Calculations on PtRhB2 (space group I-4m2) (at 3 GPa) with r2SCAN yield a volume per atom of 13 Å^3/atom.